a collision-limit estimate on r2SCAN-D4//PBE0-D3(BJ) gives the gas-phase reaction AlH2(SiMe3) → AlH2 + SiMe3 (remark: not checked against measurements) an upper bound on log10(k∞/s⁻¹) at 200 °C of -11.3, an upper bound on log10(k∞/s⁻¹) at 300 °C of -6.3 and an upper bound on log10(k∞/s⁻¹) at 400 °C of -2.8.
a collision-limit estimate on ωB97M-V//PBE0-D3(BJ) predicts that the gas-phase reaction Hf(OH)2 → Hf(OH) + OH (remark: not checked against measurements; spin-orbit coupling is treated only roughly) has an upper bound on log10(k∞/s⁻¹) at 200 °C of -43.4, an upper bound on log10(k∞/s⁻¹) at 300 °C of -32.8 and an upper bound on log10(k∞/s⁻¹) at 400 °C of -25.3.